Simulation summary

1. GaCoZr (P-62m), Si at infinite dilution: r²SCAN (remark: it replaces Ga; with a chemical potential of -0.96 eV for the replaced atom) enthalpy of solution from the pure element -1.51 eV